| formula | case | theory | remark | C_Q(¹¹⁵In) [MHz] |
|---|---|---|---|---|
| amorphous InGaZnO4 of low density (5.53 g/cm³) | In atom (bonded to 6 O; 3.78 Å from the defect) at interstitial H (charge -1; as H on metal; nearest metals Ga at 1.6 Å, In at 2.5 Å, In at 2.5 Å, Zn at 2.6 Å and Ga at 2.6 Å) | LAK on r2SCAN geometries | such values missed their lab check, which had only other elements; a learned potential made the glass; usually not the lowest form at this charge | 207 |